DFT results

Al3GaNAs3 [R3m]
functional: vdW-DF-cx
remark: doubtful: it includes the strain energy of another functional's geometry
energy of formation: -0.37 eV/atom

Ti2PtSi2 [P4/mbm]
functional: r2SCAN
energy of formation: -0.95 eV/atom

AgLiTe [Cmme]
functional: MACE-MPA-0 (machine-learned potential)
energy of formation: -0.51 eV/atom

Hf2Ti3Pt [R-3m]
functional: MS-B86bl
energy of formation: -0.47 eV/atom